Within HSE06, orthorhombic ZrNb2Mn in Immm is found to have an E_form of 0.34 eV per atom.
cubic Sr2Ge (distrontium germanide) in Fm-3m was studied in LDA, where its E_form equals -0.54 eV per atom.
Within optB88-vdW, tetragonal Ca2La2Rh in P4/mmm is found to have an E_form of -0.30 eV per atom.
tetragonal Al3NAs2 in I-4m2 was studied in PBEsol, where its E_form equals -0.50 eV per atom.
tetragonal Ti3C2N in I4/mmm was studied in r²SCAN, where its E_form equals -1.38 eV per atom.
Within HSE06, Sn3Zn3Te5Se in Cm (remark: doubtful: it includes the strain energy of another functional's geometry) is found to have an E_form of -0.36 eV per atom.
cubic Ti4Pd3PtGe4 in P-43m was studied in HSE06, where its E_form equals -0.82 eV per atom.
Within PET-OMAD-S (machine-learned potential), trigonal Mg2ZnP2 in P3m1 is found to have an E_form of -0.52 eV per atom.
tetragonal Hf2Zr2VMoNi2 in I4mm was studied in PBEsol, where its E_form equals -0.19 eV per atom.
Within PBEsol, Sr2Au2GeSi in P4mm is found to have an E_form of -0.52 eV per atom.
hexagonal Zr4Al5B3 in P-6m2 was studied in LDA, where its E_form equals -0.42 eV per atom.
tetragonal LuInV2O8 in I-4m2 was studied in MS-B86bl, where its E_form equals -2.35 eV per atom.
monoclinic WMoN in P2/m was studied in mBEEF (remark: doubtful: it includes the strain energy of another functional's geometry), where its E_form equals -0.10 eV per atom.
Within PBEsol, monoclinic ordered In0.75Ga0.25P0.5Sb0.5 in Cm is found to have an E_form of -0.13 eV per atom.
Within MACE-MPA-0 (machine-learned potential), rhombohedral Ba3Mg3Sb2AsH3 in R3 is found to have an E_form of -0.79 eV per atom.
Rb3Cr3Se2S4 in P1 was studied in LDA (remark: doubtful: it includes the strain energy of another functional's geometry), where its E_form equals -0.94 eV per atom.